compound, case, method, remark, result
amorphous InGaZnO4 of low density (5.24 g/cm³), "In atom (bonded to 6 O at 2.15 to 2.53 Å), defect-free, quenched sample 8", LAK on r2SCAN geometries, "such values missed their lab check, which had only other elements; a learned potential made the glass", QCC C_Q for In-115 220 MHz
Ca₃Ti₂O₇ (Ruddlesden-Popper), "(001) film at -2% biaxial strain, space group Cmc21, the ideal Ruddlesden-Popper cell's axes a ≤ b, single domain at 0 K and fixed strain", r2SCAN+rVV10 with PBEsol's Born charges and ε∞, "this method missed its lab check; the cell is polar, so this may be a frozen ferroelectric's response", large-signal out-of-plane permittivity over ±1 MV/cm 29.3; electric-field-induced polarisation normal to the film plane at 1 MV/cm 2.51 μC/cm2; energy stored per unit volume at a through-thickness field of 1 MV/cm 1.25 J/cm³
"bare NiSi(010), in the setting Pnma, whose b is the shortest axis", "surface Si atom (bonded to 4 Ni and Si, and to O of the adsorbate; 0.1 Å above the adsorbate-free surface's top heavy atom; one of 2 alike) beside reacted O2 (split into 2 × O (on Si)), coverage 0.89 per nm²", r2SCAN ΔSCF on r2SCAN+rVV10 geometries, "its lab check passed, but had no case like this; the thin slab distorts; the surface is metastable, as it has a lower form; other products may be lower", "Si 2p3/2 binding energy (referenced to the Fermi level, calibrated to one measured line) 99.84 eV; binding energy offset of the silicon 2p3/2 photoemission peak from the substrate's own peak 0.27 eV; initial-state contribution to the substrate-referenced silicon 2p3/2 binding-energy shift 0.11 eV; relaxation contribution to the Si 2p3/2 chemical shift with respect to the substrate peak 0.16 eV"
NH₂N/Rh(111) adsorption system, -, rev-vdW-DF2, this method missed its lab check, formation energy relative to NH₃(g) and H₂(g) 0.93 eV
the gas-phase ion-pair formation e⁻ + NbF5(PH3) → NbF5⁻ + PH3⁺ + e⁻, -, B2GP-PLYP-D3(BJ)//ωB97X-D3(BJ), not checked against measurements, thermochemical reaction threshold ΔE(0 K) 8.41 eV
alpha-quartz SiO₂, "complex of carbon at the silicon position and magnesium at the silicon position (C(Si)–Mg(Si)), charge -2, atom: Mg with 4 O at 1.89 to 1.93 Å, part of the defect", r2SCAN ΔSCF, "such values missed their lab check, which had only other elements; the frozen core may make Mg's shifts 10 to 20% too large", "Mg 2p BE shift referenced to the magnesium-on-silicon defect with charge -2 0.51 eV; initial-state term of ΔEB(Mg 2p) (reference: Mg on the Si site, defect charge -2) 0.47 eV; final-state component of the Mg 2p CLS (vs. Mg_Si with q = -2) 0.04 eV"
the gas-phase reaction Ba(NMe2)2 → Ba(NMe2) + NMe2, -, ωB97M(2)//PBE0-D3(BJ), not checked against measurements, bond strength as the dissociation enthalpy at T = 298 K 252.1 kJ/mol
AlN, "gold interstitial defect (Auᵢ), growth conditions chosen to minimise the dopant's formation energy, Au chemical potential 0 eV referenced to the element", r2SCAN with HSE06 band edges, a lower state may be missing; an unsure finite-size correction; not checked against measurements, defect formation energy at the valence band maximum (q = +2) 5.16 eV